Simulation summary

| formula | system | method | remark | average QTAIM charge of the Si atoms directly bonded to it before the impulse [e] |
|---|---|---|---|---|
| Si(100)-(2×1), with one H on each dimer atom, then modified (H replaced by Cl: 1.7 per nm²) | recoil ejection of Cl from the surface, kick along the outward normal to the Cl atom, which has 1 Cl-Si bond to the surface and is outermost, 1.18 nm² cell at 0 K | r2SCAN | Bader's method divides the host's own bonds unreliably | 0.62 |